RPBE predicts that Al diffusion along the coincidence interface of Cu(111) with bcc Ta(110) (domain matching at 14:10 surface unit cells, 10.2° twist, Ta carrying strains of 3.1% and -2.7%) (remark: the same calculation in r2SCAN missed its lab check; an idealized interface; may depend on the cell's width) has a migration barrier of the pair of substitutional Al and a vacancy on Cu sites (along [-101]) of 0.91 eV and a migration barrier of the pair of substitutional Al and a vacancy on Cu sites (along [1-21]) of 0.91 eV.